r2SCAN+rVV10 run on Cs2HfF6 (space group P-3m1, No. 164) finished: G = 15 GPa, modulus of elasticity = 38 GPa